DFT results

According to rev-vdW-DF2, tetragonal Ge1 La1 N1 Pd1 (No. 129) has a DOS within ~0.2 eV of E_F of 0.404 states/eV per atom.
At the HISS level, tetragonal ordered RuGe0.2Si0.8 (No. 123) (remark: doubtful: the k-mesh, or the interpolation on it, may be too coarse) shows a DOS within ~0.2 eV of E_F of 0.089 states/eV per atom.
At the MS2 level, orthorhombic Nb1 W2 (No. 63) (-1.2% biaxial strain in the (100) plane) shows a DOS within ~0.2 eV of E_F of 0.403 states/eV per atom.
At the DFT (r2SCAN) level, A15 Ti3Ir (No. 223) shows a DOS within ~0.2 eV of E_F of 1.249 states/eV per atom.
According to DFT (r2SCAN), A15 Nb3Au (-1.5% biaxial strain in the (111) plane) has a DOS within ~0.2 eV of E_F of 1.348 states/eV per atom, a strain-induced change in total energy of 4.528 meV atom⁻¹ and a mean biaxial stress (tension positive) of -3.111 GPa.
According to HSE12s, orthorhombic In3 Zr5 (No. 65) (on the lattice of Ti5In3) has a DOS within ~0.2 eV of E_F of 0.536 states/eV per atom.
At the DFT (r2SCAN) level, orthorhombic Co1 La1 Y1 (No. 71) (at 8 GPa) (remark: doubtful: the average over energy may be far from the value at the Fermi level itself, and can even change the other way) shows a DOS within ~0.2 eV of E_F of 0.815 states/eV per atom.
At the r2SCAN+rVV10 level, cubic F6 Fe1 Ta1 (No. 225) (-1% uniaxial strain along [001]) shows a DOS within ~0.2 eV of E_F of 0.394 states/eV per atom, a spin polarization around the Fermi energy of -100 %, a maximum local spin moment of 3.416 μ_B, a strain-induced change in total energy of -17.42 meV atom⁻¹ and a uniaxial stress (+ tensile, − compressive) of -0.960 GPa.